Calculated properties

Formula; Case; Theory; Result
addition reaction MoOF4 + SiH4 → MoH(SiH3O)F4 in the gas phase; -; ωB97X-D3(BJ); "silicon–hydrogen distance across the broken bond in the product 4.20 Å; Mayer's bond order for the ruptured silicon-hydrogen bond in the reaction product 0.00; r(Mo–H) for the bond formed in the product 1.65 Å; Mo–H Mayer bond order in the product (new bond) 0.93; r(Si–O) for the bond formed in the product 1.72 Å; Si–O Mayer bond order in the product (new bond) 0.84"
the transition state of the gas-phase abstraction SiH(CH3)3 + OH → Si(CH3)3 + H2O; doublet path; ωB97X-D3(BJ); "Si-H distance (breaking bond) 1.50 Å; MBO of the breaking Si–H bond 0.91; incipient O–H bond distance 2.56 Å; MBO of the forming O–H bond 0.00"